{"formula": "CuNiV2Si2 (110)", "sg": "Pmn21", "xc": "r2SCAN", "work function [eV]": 4.3}
{"formula": "BeCsPO3F2", "sg": "P213", "xc": "r2SCAN", "formation energy [eV/atom]": -2.9}
{"formula": "AlMgPO", "sg": "P2", "xc": "r²SCAN+rVV10", "volume [Å³/atom]": 15}
{"formula": "ZnSr2I6", "sg": "P-1", "xc": "r2SCAN", "calculated least direct gap [eV]": 3.27}